With r2SCAN meta-GGA, we obtain for In2Au2Ca (Pnma) a density of states at the Fermi energy of 0.36 per eV per atom.
With r2SCAN+rVV10, we obtain for KPdCl3 (C2/m) an electron density-of-states effective mass of 4.7 m_0, a Nc at 300 K of 2.5e+20 cm^-3, a ΔE to next CB of 0.22 eV, an effective mass (holes) of 8.7 m_0, a mh* (DOS) of 10 m_0 and an effective density of states at the valence band edge at 300 K of 8.4e+20 cm^-3.